InScO3 in R3c (under biaxial strain of +1.5% in the (10-10) plane) was studied in TPSS, where its electron effective mass m* equals 0.38 m_e.
ZrRb4Se4 in P-43m was studied in PBEsol, where its electron effective mass m* equals 0.43 m_e.
Within SCAN, SnCdO3 in Cm is found to have an electron effective mass m* of 0.16 m_e.
Within r²SCAN, AlZnScO4 in R3m (under biaxial strain of -3.6% in the (0001) plane) is found to have an electron effective mass m* of 0.46 m_e.
ZnNaCO3F in P-6m2 (4 GPa) was studied in LDA, where its electron effective mass m* equals 0.43 m_e.
Within TPSS, B5AlN6 in R3 is found to have an electron effective mass m* of 0.45 m_e.
LuCaNa3Se4 in P-43m was studied in PBEsol, where its electron effective mass m* equals 0.31 m_e.
Within PBE+D3, Al6GaN7 in R3m is found to have an electron effective mass m* of 0.38 m_e.
Within GLLB-SC, a 2D form of ordered W0.5Mo0.5S2 is found to have an electron effective mass m* of 0.37 m_e.
Within PBEsol, ordered Sc0.5Ga0.5BN2 in P-42m (+0.8% [110] uniaxial strain) is found to have an electron effective mass m* of 1.09 m_e.
lithium formate monohydrate (LiCH3O3) (under biaxial strain of -1.5% in the (001) plane) was studied in PBEsol+D3, where its electron effective mass m* equals 2.77 m_e.
Within PBE, ordered Hf0.5Zr0.5SiO4 in I-4m2 (remark: doubtful) is found to have an electron effective mass m* of 2.12 m_e.
wurtzite GaN (under biaxial strain of +3% in the (0001) plane) was studied in PBE+D3, where its electron effective mass m* equals 0.15 m_e. In the lab, unstrained GaN (wurtzite, P63mc) shows an electron mass of 0.2 m_e (300 K).
ordered Sc0.5In0.5N in R-3m was studied in PBEsol, where its electron effective mass m* equals 0.69 m_e.
Ti2CaPbO6 in P4/mmm was studied in optB86b-vdW, where its electron effective mass m* equals 0.62 m_e.
ordered Sn0.125Ge0.875S0.25Se0.75 in Pm was studied in GLLB-SC, where its electron effective mass m* equals 0.26 m_e.
Within PBE, SnNa4S4 in P-421c (+2% [110] uniaxial strain) is found to have an electron effective mass m* of 0.32 m_e.
Ti2ScKO6 in Amm2 (constrained to the KScZr2O6 lattice) was studied in PW91, where its electron effective mass m* equals 2.61 m_e.
Within PBEsol, a 2D form of ScSnSbTe4 is found to have an electron effective mass m* of 0.19 m_e.
Within PBE, TiPbSr2O6 in P4mm (+1% [100] uniaxial strain) is found to have an electron effective mass m* of 0.30 m_e.
3C-SiC in F-43m (uniaxial ε_[110] = +3%, ε_⊥ = 0) was studied in PBEsol, where its electron effective mass m* equals 0.30 m_e. Experimentally, unstrained SiC (zincblende, F-43m) has an electron mass of 0.31 m_e.
Within PBEsol, ordered Sc0.5Al1.5BN3 in Cm is found to have an electron effective mass m* of 1.91 m_e.
Within PBE, ordered Ga0.5Al0.5As in P3m1 (1 GPa) is found to have an electron effective mass m* of 0.06 m_e.
InPS4 in I-4 (2 GPa) was studied in PBE, where its electron effective mass m* equals 0.37 m_e.
InGa2N3 in R3 (+2.4% biaxial strain in the (0001) plane) was studied in PBE, where its electron effective mass m* equals 0.07 m_e.
GeSi2O6 in C222 (under biaxial strain of +2% in the (100) plane, other dimensions fixed) was studied in PBEsol, where its electron effective mass m* equals 0.53 m_e.
SnTiPb2O6 in Pmm2 was studied in TPSS, where its electron effective mass m* equals 0.35 m_e.
Within PBEsol, TiCuRbN2 in P-4m2 (+1.5% [100] uniaxial strain) is found to have an electron effective mass m* of 0.42 m_e.
Within PBE, Mg2SnGeO6 in R3 is found to have an electron effective mass m* of 0.28 m_e.
B3V3N8 in Pm was studied in LDA (remark: doubtful: the gap is so narrow that the bands may be inverted), where its electron effective mass m* equals 1.02 m_e.
ordered Mg0.8Zn0.2O in I4/mmm was studied in PBE, where its electron effective mass m* equals 0.34 m_e.
AgLiCl2 in R-3m (-1% [0001] uniaxial strain) was studied in PBEsol, where its electron effective mass m* equals 0.37 m_e.